Calculated properties

Ca1 Ge1 O2 Sn1 Sr5 (space group Amm2); r2SCAN (remark: doubtful: it includes the strain energy of another functional's geometry); E_mix (ref. Sr6SnGeO2 and Ca6SnGeO2, both P4/mmm) 6.985 meV/atom